Calculated properties

Formula & Case & Functional & Remark & Result \\
\hline
gaseous SBr2 & name: sulfur dibromide & ωB97M-V//ωB97X-D3(BJ) & - & weight of S-centered 3p orbitals in the relaxed anion's excess-electron orbital 51 %; weight of Br-centered 4p orbitals in the relaxed anion's excess-electron orbital 44 %; √⟨r²⟩ of the excess-electron orbital at the anion's equilibrium structure 2.1 Å \\
tetragonal rutile tin dioxide & substitutional Pd on the Sn site & DD-RSH-CAM & - & shortest Pd–O bond length, q = -1 2.03 Å; distance of the Pd atom from the lattice site, charge -1 0.00 Å; shortest Pd–O bond length, q = -2 2.18 Å; distance of the Pd atom from the lattice site, charge -2 0.00 Å \\
amorphous HfO₂ sandwiched between TiN(001) electrodes with 5.2 additional O atoms/nm² & O atom (bonded to 1 B at 1.38 Å and 2 Hf at 2.15 to 2.26 Å; bonded to the added B; 3.5 Å into the amorphous HfO2 from the electrode's outer plane) at interstitial B (2.4 Å into the amorphous HfO2 from the electrode's outer plane) in a stack & r²SCAN ΔSCF & atoms' shifts narrowly missed their lab check; one small model of the interface; the stack has a lower, rebuilt form; includes a wider rearrangement of the stack & O 1s core-level shift relative to the same atom in the defect-free structure 1.40 eV \\
CH on the (0001) surface of ruthenium precovered with 3.9 CO species per nm² & 1.02 nm² cell & r²SCAN+rVV10//rev-vdW-DF2 & the same calculation in rev-vdW-DF2 missed its lab check on clean surfaces & formation energy relative to CH₄(g) and H₂(g) 0.57 eV; change in adsorption energy relative to the clean surface (positive = weaker binding) 0.12 eV \\